hexagonal intermetallic TiCu₂ (P6/mmm, hexagonal) by DFT (PBEsol) -> electronic DOS in a window of about ±0.2 eV centered on the Fermi energy 0.719 states/eV per atom, Fermi velocity averaged over the Fermi surface 3.992 10⁵ m/s, Voigt–Reuss–Hill shear modulus 64.50 GPa, Young's modulus E in the Hill approximation 169.6 GPa, C11 276.5 GPa, C12 119.6 GPa
rhombohedral zinc hafnium tin oxide (Zn₂HfSnO₆) (R3, rhombohedral) by HSE06 hybrid DFT (remark: doubtful) -> hole eff. mass (directional harmonic avg.) 1.992 m₀
tetragonal intermetallic HgHfPd (P4/nmm, tetragonal) by DFT (PBEsol) -> atomic volume 18.7 Å³ per atom
monoclinic cesium potassium indium bromide (Cs₂KInBr₄) (P2/m, monoclinic) by DFT (PBEsol) -> enthalpy of formation -1.58 eV atom⁻¹
tetragonal intermetallic Ti₄WIr₃ (I4/mmm, tetragonal) by DFT (PBEsol) -> electronic DOS in a window of about ±0.2 eV centered on the Fermi energy 0.535 states/eV per atom, Voigt–Reuss–Hill shear modulus 83.79 GPa, Young's modulus E in the Hill approximation 225.2 GPa, C11 378.5 GPa, C12 165.0 GPa, C13 168.3 GPa
In3GaAs3Sb (Pmm2) by DFT (PBEsol) (remark: without LO-TO splitting) -> highest optical phonon frequency at Γ 236 cm-1
tetragonal ordered Co₂Ge₀.₅Si₀.₅ (P4/mmm, tetragonal), at the lattice parameters of Pt₄GeSi by HSE06 hybrid DFT (remark: doubtful: the cell isn't fully relaxed) -> magnetization M 1.18 μB per atom
monoclinic francium gold copper selenide (FrAu₂CuSe₂) (C2/m, monoclinic), -1% axial strain in the [010] direction by DFT (PBEsol) -> atomic volume 30.6 Å³ per atom